Calculated properties

* Sn2Ir2Ba [I4/mmm]: r2SCAN meta-GGA density 10.49 g/cm^3, energy relative to competing phases 27 meV/atom, cohesive energy 5.03 eV atom⁻¹, total density of states (TDOS) at EF 0.27 per eV per atom
* elpasolite Cs2LiYCl6 [Fm-3m]: r2SCAN+rVV10 density 3.41 g/cm^3, energy relative to competing phases -28 meV/atom, cohesive energy 4.08 eV atom⁻¹; vs experiment: density = 3.31 g/cm³